Calculated properties

Al2Rh [P4/mmm], constrained to the Al2Cu lattice
functional: vdW-DF-C09
near-Fermi-level density of states (DOS, window half-width ≈ 0.2 eV): 0.439 states/eV per atom
Fermi velocity averaged over the Fermi surface: 7.024 10⁵ m/s

Cu7Ni [Cmmm]
functional: WC
near-Fermi-level density of states (DOS, window half-width ≈ 0.2 eV): 0.377 states/eV per atom

ordered Ta0.5Nb0.5Ir [P4/mmm], (001) in-plane biaxial strain of -1.6%
functional: PBE
near-Fermi-level density of states (DOS, window half-width ≈ 0.2 eV): 0.810 states/eV per atom

HfMoN4Nb2 [Cm], ε_[001] = +0.75%, uniaxial
functional: PBE
near-Fermi-level density of states (DOS, window half-width ≈ 0.2 eV): 0.328 states/eV per atom
total energy per atom referenced to zero strain: 0.782 meV/atom
σ_uniaxial (tensile > 0): 3.245 GPa